Computed values

Interstitial Li at the single Shockley stacking fault (3,1) on (0001) in SiC (space group P63mc) (4H polytype, Zhdanov numbers counted towards the Si face, charge +1, relative to its lowest site in the bulk on the polar fault's lower-energy side) was studied in PBEsol on rescaled r2SCAN geometries (VASP) (remark: not checked against measurements; uncertain by about 0.005 eV from the potential step across the fault), where its E_site (2.2 Å from the fault midplane toward the anion face, neighbors: 4 C) equals 0.013 eV.

Within PBEsol on rescaled r2SCAN geometries (VASP), Sb on In's site at the intrinsic stacking fault on (111) in InP (space group F-43m) (charge 0, relative to its site in the bulk) (remark: not checked against measurements) is found to have a relative energy of the site with local hexagonal stacking 0.4 Å from the fault midplane on the cation-face side of -0.103 eV and a site energy at 3.0 Å from the fault center toward the anion face (hexagonal stacking) of -0.025 eV.